DFT results

Hf3FeSi3 (Pnma) by DFT (PBE) => largest atomic spin magnetic moment 0.000 μ_B
Cr2IBr5, two-dimensional structure, -2% in-plane biaxial strain by r2SCAN+rVV10 => largest atomic spin magnetic moment 2.807 μ_B
MnFe2F9 (C2/m) by r2SCAN meta-GGA => largest atomic spin magnetic moment 4.320 μ_B
MnP-type FeAs (Pnma), at 5 GPa by r2SCAN meta-GGA => largest atomic spin magnetic moment 1.740 μ_B [expt.: FeAs (MnP type, Pnma) at ambient pressure: ordered moment 0.51 μB (for Fe, double helix)]
Li2ScFeF7 (Imma) by r2SCAN meta-GGA => largest atomic spin magnetic moment 3.690 μ_B
Sr4MoCr3O12 (P4/mmm) by r2SCAN meta-GGA => largest atomic spin magnetic moment 2.660 μ_B
RuNbO4 (P2_1/c) by LAK => largest atomic spin magnetic moment 0.853 μ_B
Sr4MgCr3O10 (I-4m2) by DFT (PBEsol) (remark: doubtful) => largest atomic spin magnetic moment 2.468 μ_B